Simulation summary

Q: What does DFT (PBEsol) give for tetragonal Ru4Cu intermetallic (I4/m) (+1.8% shear strain between [100] and [001])?
A: The density of states N(E) averaged over approximately E_F ± 0.2 eV is 1.247 states/eV per atom, the strain energy per atom is 2.414 meV/atom and the shear stress component is 3.256 GPa.

Task: estimate the PET-MAD-S 1.6 (machine-learned potential) result for tetragonal CsRbZn2Bi2 intermetallic (P4mm).
Answer: lowest zone-centre optic mode frequency (negative when imaginary) 37.45 cm⁻¹

Q: What does HSE06+D3(BJ) give for ZrTaSTe3 (P3m1) (-1.5% biaxial strain in the (0001) plane)?
A: The density of states N(E) averaged over approximately E_F ± 0.2 eV is 0.513 states/eV per atom and the average in-plane stress (σ_xx + σ_yy)/2 (tensile > 0) is -1.927 GPa.

Task: estimate the HSE06+D3 result for orthorhombic CS2 (Pbcn) (at 2 GPa).
Answer: cell parameter a 5.611 angstrom, lattice parameter b 7.287 angstrom, lattice parameter c 6.802 angstrom, density 1.818 g/cm^3, mean nearest-neighbour (NN) spacing 1.539 angstrom and shortest C nearest-neighbour distance 1.539 angstrom
Experiment gives CS2 (Cmce) at ambient pressure a density of 1.554 g/cm³.

Task: estimate the DFT (PBEsol) result for Ba2MnNbO6 (Fm-3m) (spins alternating (111) planes).
Answer: density of states N(E) averaged over approximately E_F ± 0.4 eV 0.289 states/eV per atom, maximum local spin moment 3.481 Bohr magnetons and ΔE vs. FM start 146.5 meV per Mn atom

Q: What does vdW-DF-cx give for hexagonal Al6AuCuLa6Si4 (P-62m)?
A: The density of states N(E) averaged over approximately E_F ± 0.4 eV is 0.469 states/eV per atom.

Q: What does GFN1-xTB (tight binding) give for In4GaAs4P (R3m)?
A: The average volume per atom is 26.6 Å³/atom.

Task: estimate the r2SCAN meta-GGA result for rhombohedral Al2Ga3P4Sb (R3m) (-0.75% biaxial strain in the (11-20) plane).
Answer: median optical transition energy 4.710 eV, strain energy per atom 1.424 meV/atom and average in-plane stress (σ_xx + σ_yy)/2 (tensile > 0) -1.315 GPa